Simulation summary

| Formula | System | Theory | Remark | Quadrupole coupling C_Q of ⁶⁷Zn [MHz] |
|---|---|---|---|---|
| amorphous InGaZnO4 with a low mass density of 5.24 g cm⁻³ | Zn atom (bonded to 4 O; 3.20 Å from the defect) at an O vacancy (charge +2; the missing O was bonded to 1 In, 1 Ga and 1 Zn; nearest metals In at 2.2 Å, Zn at 2.7 Å, Ga at 2.8 Å, Zn at 3.0 Å and Zn at 3.2 Å) | HSE06 on r2SCAN geometries | such values missed their lab check; a learned potential made the glass | 21.6 |